Simulation summary

## Zr2N2ClBr [Pmm2], on the lattice of Ti2N2ClBr
DFT (PBE) results
theoretical smallest direct gap: 2.266 eV

## NaBiZr2O6 [#99]
DFT (PBE) results
cell volume per atom: 15 Å3/atom

## Ag6SiMoO8 [#146]
DFT (PBE) results
lattice parameter along the a axis: 9.316 Å
cell parameter along the c axis: 10.10 Å
density ρ: 5.902 g cm⁻³
mean NN distance: 1.895 Å

## Zn2SeS [P-4m2], +2% biaxial strain in the (001) plane
DFT (PBEsol) results
total energy per atom referenced to zero strain: 3.940 meV/atom
half-trace of the in-plane stress tensor (compression negative): 1.596 GPa